Computed values

amorphous 1:1:4 indium-gallium-zinc oxide, In atom (bonded to 6 O; 3.54 Å from the defect) at interstitial H (charge -1; as H on metal; nearest metals Zn at 1.6 Å, Zn at 1.7 Å, Zn at 2.9 Å, Ga at 3.2 Å and In at 3.5 Å) by HSE06 on r2SCAN geometries (remark: such values missed their lab check, which had only other elements; a learned potential made the glass; usually not the lowest form at this charge; includes a lasting rearrangement of the glass) → nuclear quadrupole interaction constant C_Q(¹¹⁵In) -125 MHz
InN (P63mc), Sn on In's site at the I2 stacking fault on (0001), charge +1 by r2SCAN meta-GGA (remark: not checked against measurements) → dopant segregation energy at the site closest to the fault plane, taken from the side of the polar fault with the lower dopant energy, negative values meaning segregation is favored 0.112 eV, dopant segregation energy at the most favorable site near the fault, taken from the side of the polar fault with the lower dopant energy, negative values meaning segregation is favored -0.002 eV